DFT results

rutile SnO<sub>2</sub> (P4<sub>2</sub>/mnm, no. 136), In-Nb pair (In<sub>Sn</sub>–Nb<sub>Sn</sub>), q = 0 by r2SCAN meta-GGA (remark: such values missed their lab check, which had only other elements) → initial-state Sn 3d binding-energy shift from the perfect crystal (one atom 4.8 Å from the defect's centre, the lower in value of 2 sorts there) -0.25 eV, initial-state Sn 3d binding-energy shift from the perfect crystal (one atom 4.8 Å from the defect's centre, the higher in value of 2 sorts there) 0.11 eV